{"compound": "Pt3PdTe8", "space_group": "C2/m", "system": "substitutional P on the Te site (site 1 of 3), 1 in 24", "method": "rev-vdW-DF2", "density of states within about 0.4 eV of the Fermi level [states/eV per atom]": 0.385}
{"compound": "Cu2ZnSnS4", "space_group": "P-42c", "system": "neutral Zn interstitial, 32-atom cell", "method": "GW (G0W0@HSE06)", "computed widest gap near the Fermi level [eV]": 0.843, "computed gap between filled and empty levels [eV]": 0.843}
{"compound": "ZnO", "space_group": "Pnma", "system": "(001) surface, 10.4 Å film", "method": "HLE16", "electron affinity [eV]": 3.86, "observed": "ZnO (P63mc): electron affinity = 4.4 eV (approximate value)"}
{"compound": "HfZrMoZn", "space_group": "P4mm", "system": "substitutional Nb on the Zr site, 1 in 8", "method": "r²SCAN", "lattice constant a [Å]": 3.384, "lattice constant c [Å]": 6.380, "mean distance from the doped site to its 14 nearest neighbours [Å]": 3.040, "change in volume per atom [%]": -0.822}
{"compound": "NiBi2(110) surface", "space_group": "Pa-3", "system": "9.2 Å film", "method": "GGA-PBEsol", "density of states within about 0.2 eV of the Fermi level [states/eV per atom]": 0.535}
{"compound": "Y2BiO2", "space_group": "I4/mmm", "system": "substitutional Ta on the Bi site, 1 in 5", "method": "r2SCAN+SOC", "substitution energy [eV]": 4.59}
{"compound": "AlB2P3", "space_group": "P3m1", "system": "substitutional Ge on the P site (site 4 of 6), 1 in 18", "method": "vdW-DF-C09", "remark": "doubtful: it includes the strain energy of another functional's geometry", "substitution energy [eV]": 1.73}
{"compound": "FrBe2BO3F2", "space_group": "R32", "method": "HSE", "computed widest gap near the Fermi level [eV]": 7.312, "computed gap between filled and empty levels [eV]": 7.312}